According to HSE, a (0001) thin film of V (about 11 Å thick, with Nb for the outermost V) has a work function of 3.2 eV.
According to DFT-LDA, Ti6C2N (100) (P42/mnm, no. 136) (5.0 Å film) has a work function of 2.8 eV.